Computed values

An In atom (bonded to 5 O at 2.06 to 2.31 Å) (the lower in coupling of 2 such) in amorphous InGaZnO4 quenched at 3 K/ps (defect-free, quenched sample 5) was studied in r2SCAN (remark: such values missed their lab check, which had only other elements; a learned potential made the glass), where its indium-115 quadrupolar coupling C_Q equals 198 MHz and its EFG tensor asymmetry equals 0.38.